Within HSE06 ΔSCF on r²SCAN+rVV10 geometries, an O atom (in HO2; bonded to O, and to Si of the surface) of the adsorbed product of the step NH2* + H2O2 → OOH* + NH3 on amorphous Si2N2O slab with 1.7 NH2/nm², 3.4 OH/nm² and 3.4 NH/nm² on its surface (coverage 0.85 per nm²) (remark: not checked against measurements; one small patch, and a learned potential made the glass; the surface is metastable, as it has a lower form; the product may have lower forms; less sure, as electrons probably drifted into a level that the hole pulls down) is found to have a ΔBE(O 1s) vs. O bonded to H and O in H2O2(g) of -2.52 eV.
Si-O bond breaking by OH⁻(aq) in SiO2 modeled as a SiF3-OSi(OH)3 cluster (1 further explicit water, etchant at 1 mol/L, an alternative to the lowest path found, associative path) was studied in r²SCAN-D4/SMD//B3LYP-D4 (remark: this method missed its lab check; with so few waters the barrier may be far off), where its free energy of activation ΔG_act (25 °C, max. rise from reactants or any prior minimum) equals 81.6 kJ/mol.
gaseous AsH(OH) (name: hydrido(hydroxo)arsenic) was studied in G0W0@ωB97X-D3(BJ)//ωB97X-D3(BJ) (remark: not checked against measurements), where its binding energy of occupied level 7 counted down from the HOMO, degenerate levels counted once equals 15.9 eV, its binding energy of occupied level 8 counted down from the HOMO, degenerate levels counted once equals 16.3 eV, its binding energy of occupied level 9 counted down from the HOMO, degenerate levels counted once equals 19.9 eV, its binding energy of occupied level 10 counted down from the HOMO, degenerate levels counted once equals 20.5 eV and its binding energy of occupied level 11 counted down from the HOMO, degenerate levels counted once equals 31.3 eV.
Hf0.5Zr0.5O2 in the centrosymmetric orthorhombic Pbcn structure with lanthanum substituting for 6.25% of the cations and hydrogen for 3.12% of the anions (stress-free, one quasi-random Hf15Zr15La2O62H2 cell) was studied in r2SCAN meta-GGA (remark: not checked against measurements), where its energy referenced to the polar Pca21 structure equals 51.8 meV per formula unit.
Within r2SCAN meta-GGA, a La_Al center in tetragonal ordered In0.5Al0.5P (space group P-4m2) is found to have a d_min(La–P), q = 0 of 2.79 Å and a displacement of La from the lattice site in charge state 0 of 0.04 Å.
Within r2SCAN meta-GGA, an O atom (bonded to 4 Zn; 3.97 Å from the defect) at interstitial H (charge -1; as a hydroxyl; nearest metals Zn at 2.5 Å, Zn at 2.5 Å, Zn at 2.6 Å, Zn at 2.6 Å and Zn at 2.9 Å) in amorphous Ga-Zn oxide (Ga:Zn = 1:5) (remark: such values missed their lab check; a learned potential made the glass; it may ionize in a larger cell; metals trap two of the electrons, and in HSE06 such forms are almost never as stable as charge +1; includes a lasting rearrangement of the glass) is found to have a ¹⁷O QCC (C_Q) of 4.50 MHz and a ηQ of 0.30.
Within RPBE//rev-vdW-DF2, COOH adsorbed on Ir(111) already carrying 3.9 CO adsorbates per square nanometre (1.03 nm² cell) (remark: the same calculation in rev-vdW-DF2 missed its lab check on clean surfaces) is found to have a formation energy w.r.t. H2O(g) + CH4(g) + H2(g) of 2.27 eV and an adsorption energy difference from the bare surface (positive if weaker) of 0.37 eV.
Dissolved Co in ScAl (space group Pm-3m) (rich limits set by the pure elements or spontaneous vacancies, ignoring other compounds) was studied in PBEsol on r²SCAN geometries (remark: the same calculation in r2SCAN missed its lab check; may not be converged with the cell's size; this route is in doubt), where its equilibrium activation energy Q for diffusion via Sc vacancies in the Sc-rich limit, measured from its lowest-energy site equals 4.07 eV and its activation energy for Sc-vacancy-mediated diffusion at equilibrium under Al-rich conditions, referenced to the most stable site equals 1.71 eV.